[r²SCAN] CdO in P63/m: m_e* (∥ ab) = 0.19 m₀, c-axis electron effective mass = 0.14 m₀ [measured: CdO (Fm-3m): electron mass = 0.3 m_e, electron mass = 0.2 m_e (300 K)]
[r2SCAN+U] MnNbO4 in Pm: m_e* along b = 1.2 m₀, m_e* at 4° from c = 3.8 m₀, conduction-band effective mass 4° off the bc-plane normal = 7.0 m₀
[r2SCAN+rVV10] Rb2Na2ThTe4 in C2/m: m_e* along b = 0.44 m₀, c-axis electron effective mass = 0.66 m₀
[r²SCAN] trigonal PuCrTlO₆ in #163: m_e* (∥ ab) = 27 m₀, c-axis electron effective mass = 19 m₀